According to r2SCAN meta-GGA, the (110) surface of Tl2Fe3S4 in Ibam (ending in Tl over 2 S) has a surface energy per unit area of 0.6 J/m2. At the r2SCAN meta-GGA level, Sm2Ta2O7Cl2(010) surface in C2/m (outermost layer Sm2Ta2O7Cl2, subsurface Sm2Ta2O7Cl2) shows a surface energy per unit area of 1.1 J/m2. At the r2SCAN meta-GGA level, the (111) surface of Ca5AgO6 in C2/m (ending in Ca2O2 over CaAgO2) shows a surface energy per unit area of 1.1 J/m2. At the r2SCAN meta-GGA level, the (011) surface of BiCu3S3 in P212121 (ending in S over Cu and S) shows a surface energy per unit area of 0.4 J/m2. According to r2SCAN meta-GGA, SrSc3(BO3)4(01-12) surface in R32 (outermost layer half a layer of O, subsurface ScB, half a layer of O and O) has a surface energy per unit area of 0.9 J/m2. At the r2SCAN meta-GGA level, the (001) surface of BaRuRhGe2 in I-4m2 (ending in half a plane of Ba over Ge) shows a surface energy per unit area of 0.8 J/m2. At the r2SCAN+rVV10 level, the (110) surface of CdZnTe2 in I-42d (ending in Te over CdZn) shows a surface energy per unit area of 0.4 J/m2. At the r2SCAN meta-GGA level, intermetallic Pt2GaSn(011) surface in P21/m (outermost layer Sn, subsurface Pt) shows a surface energy per unit area of 1.4 J/m2. At the r2SCAN meta-GGA level, intermetallic NiPt5(010) surface in Cmmm (outermost layer 2 Pt, subsurface NiPt) shows a surface energy per unit area of 1.9 J/m2. At the r2SCAN meta-GGA level, a (001) slab of Mg4In2N (magnesium indium nitride) in I41/amd (outermost layer In, subsurface Mg) shows a surface energy per unit area of 1.0 J/m2. According to r2SCAN meta-GGA, a (100) slab of MoPt3Si4 (molybdenum platinum silicide) in Pnma (outermost layer 0.5 Pt (out of MoPt3), subsurface 0.5 Si (out of 2 Si), 1.5 Si (out of 2 Si), MoPt2.5 (out of MoPt3) and 2 Si) has a surface energy per unit area of 2.1 J/m2. At the r2SCAN meta-GGA level, a (010) slab of AlVMoO7 (aluminum vanadium molybdenum oxide) in Pnma (outermost layer half a layer of O, subsurface half a layer of O, AlVMoO3, 2 O, 2 O and AlVMoO3) shows a surface energy per unit area of 0.8 J/m2. At the r2SCAN meta-GGA level, Ba2CaSeO6(110) surface in Fm-3m (outermost layer 2 O, subsurface Ba2CaSeO2) shows a surface energy per unit area of 1.2 J/m2. According to r2SCAN meta-GGA, a (11-20) slab of AgIrF6 (silver iridium fluoride) in R-3 (outermost layer F, subsurface F) has a surface energy per unit area of 0.2 J/m2. At the r2SCAN+rVV10 level, a (40-1) slab of Ti3Te4 (titanium telluride) in C2/m (outermost layer half a layer of TiTe2, subsurface Ti) shows a surface energy per unit area of 0.7 J/m2. At the r2SCAN+U level, MnCrGeO6(110) surface in P42nm (outermost layer 3 O, subsurface Mn2Cr2Ge2O6) shows a surface energy per unit area of 1.0 J/m2. At the r2SCAN meta-GGA level, a (001) slab of PrCuSb2 (praseodymium copper antimonide) in P4/nmm (outermost layer half a layer of Sb, subsurface Pr) shows a surface energy per unit area of 0.8 J/m2. At the r2SCAN meta-GGA level, the (102) surface of UMoC2 in Pnma (ending in U over C, U and MoC2) shows a surface energy per unit area of 2.4 J/m2. According to r2SCAN+rVV10, PbVO3Cl(001) surface in Pnma (outermost layer O, subsurface PbO2) has a surface energy per unit area of 0.4 J/m2. At the r2SCAN meta-GGA level, YBi2Cu2O4Se2(101) surface in I4/mmm (outermost layer O, subsurface Bi) shows a surface energy per unit area of 0.7 J/m2. According to r2SCAN+rVV10, a (111) slab of CdSc2Se4 (cadmium scandium selenide) in Fd-3m (outermost layer half a layer of Sc, subsurface Cd) has a surface energy per unit area of 0.8 J/m2. At the r2SCAN+rVV10 level, ZrSe2S(001) surface in P21/m (outermost layer 2 Se, subsurface Zr) shows a surface energy per unit area of 0.2 J/m2. At the r2SCAN meta-GGA level, Sr2PtSbO6(100) surface in C2/m (outermost layer Sr, subsurface O) (remark: The ionisation energy lies outside the usual range, so it may be wrong) shows a surface energy per unit area of 1.4 J/m2. At the r2SCAN meta-GGA level, BaZnAsF(102) surface in P4/nmm (outermost layer ZnF, subsurface BaAs) shows a surface energy per unit area of 0.5 J/m2. At the r2SCAN meta-GGA level, Cs4B9S9(001) surface in P-1 (outermost layer Cs, subsurface S and Cs) shows a surface energy per unit area of 0.2 J/m2. According to r2SCAN meta-GGA, a (120) slab of LaAgAs2 (lanthanum silver arsenide) in Pbcm (outermost layer As, subsurface As and La) has a surface energy per unit area of 0.8 J/m2. At the r2SCAN meta-GGA level, orthorhombic ruthenium ditelluride(101) surface (outermost layer Te, subsurface Ru) shows a surface energy per unit area of 0.7 J/m2. At the r2SCAN meta-GGA level, MnP-type platinum silicide(001) surface (outermost layer Si, subsurface Pt) shows a surface energy per unit area of 1.6 J/m2. According to r2SCAN meta-GGA, a (100) slab of Hf4CoP (hafnium cobalt phosphide) in P4/mcc (outermost layer half a layer of P, subsurface Hf) has a surface energy per unit area of 1.7 J/m2. At the r2SCAN meta-GGA level, the (101) surface of Ca3Ir2C in C2/c (ending in Ca over Ir) shows a surface energy per unit area of 1.0 J/m2. According to r2SCAN meta-GGA, the (201) surface of Ca2SnGe2 in P4/mbm (ending in Ge over Ca) has a surface energy per unit area of 0.7 J/m2. According to r2SCAN meta-GGA, rock-salt yttrium monoselenide(110) surface (outermost layer YSe, subsurface YSe) has a surface energy per unit area of 0.9 J/m2.